{"formula": "tetragonal InTe", "sg": "I4/mcm", "case": "-2.25% uniaxial strain along [110], other dimensions held", "xc": "DFT-PBE", "energy difference ΔE with respect to the unstrained lattice [meV/atom]": 2.396, "uniaxial stress (+ tensile, − compressive) [GPa]": -0.842}
{"formula": "rutile germania", "sg": "P42/mnm, tetragonal", "case": "(001)-plane biaxial strain: +2%", "xc": "rigid-ion Morse (force field)", "energy difference ΔE with respect to the unstrained lattice [meV/atom]": 10.82, "mean in-plane stress (negative in compression) [GPa]": 8.756}
{"formula": "MgZnO2", "sg": "P-6m2", "case": "+0.8% uniaxial strain along [0001]", "xc": "DFT-r2SCAN", "energy difference ΔE with respect to the unstrained lattice [meV/atom]": 0.318, "uniaxial stress (+ tensile, − compressive) [GPa]": 1.322}
{"formula": "BN", "case": "sheet, +1.2% uniaxial strain along a shortest lattice vector", "xc": "non-SCC DFTB+LJ (tight binding)", "energy difference ΔE with respect to the unstrained lattice [meV/atom]": 3.347, "uniaxial stress (tension positive) [N/m]": 3.205}
{"formula": "V3CrO8", "sg": "C2/m", "case": "+3% biaxial strain in the (100) plane", "xc": "DFT-PBE", "remark": "doubtful", "energy difference ΔE with respect to the unstrained lattice [meV/atom]": 16.07}
{"formula": "Janus SnSSe", "sg": "P3m1", "case": "+1.6% biaxial strain in the (0001) plane, other dimensions held", "xc": "PET-OMat-S+D3(BJ) (machine-learned potential)", "energy difference ΔE with respect to the unstrained lattice [meV/atom]": 5.294, "mean in-plane stress (negative in compression) [GPa]": 2.110}
{"formula": "YScTa2O8", "sg": "C2, monoclinic", "case": "(001)-plane biaxial strain: +1%", "xc": "DFT-PBE", "energy difference ΔE with respect to the unstrained lattice [meV/atom]": 1.357, "mean in-plane stress (negative in compression) [GPa]": 2.126}
{"formula": "InGa2As3", "sg": "P3m1, trigonal", "case": "(10-10)-plane biaxial strain: +1.6%", "xc": "PET-MAD-S 1.6+D3(BJ) (machine-learned potential)", "energy difference ΔE with respect to the unstrained lattice [meV/atom]": 4.852, "mean in-plane stress (negative in compression) [GPa]": 1.939}